compound & symmetry & case & functional & result \\
\hline
Co$_{2}$Ni$_{2}$Pd & C2/m & - & PBEsol+DMFT & largest local d moment surviving at long times in the paramagnet 1.338 μB; max. instantaneous d moment 1.781 μB; mass enhancement m*/m 3.157 \\
Pb$_{2}$S$_{3}$TeZn$_{2}$ & R3m & with the lattice vectors of Cd$_{2}$Zn$_{2}$S$_{3}$Te & r²SCAN & average nearest-neighbour interatomic distance 2.472 Å; mean Pb-site bond distance (CN = 4) 2.797 Å \\
MgSc2SnO6 & R3 & at 12 GPa & r²SCAN & softest optical mode frequency at q = 0 (negative if unstable) 207.3 cm⁻¹; average high-frequency dielectric constant 3.962; orientationally averaged refractive index in the long-wavelength limit 1.991; n$_{e}$ − n$_{o}$ -0.063 \\
Hf2TiZr6Ag3 & Cmmm & +3% biaxial strain in the (001) plane & PBEsol & V/N 20.6 Å3/atom \\
NbMn4Al & F-43m & - & HSE06 & DOS near E$_{F}$ (about ±0.2 eV) 0.077 states/eV per atom; spin polarisation near the Fermi level 37.27 %; maximum spin magnetic moment on a single atom 4.107 μB \\
Rb2Na2HgAs2 & R-3m & on the lattice of K2Na2HgAs2 & GW (G0W0 from HSE06) & calculated smallest direct gap 1.925 eV \\
F$_{6}$NiRh & R-3 & +2.4% equibiaxial strain in (0001) & HSE06 & calculated E$_{g}$ 2.05 eV \\
1T-S$_{2}$V & P-3m1 & - & HSE06+D3(BJ) & softest optical mode frequency at q = 0 (negative if unstable) 206.6 cm⁻¹ \\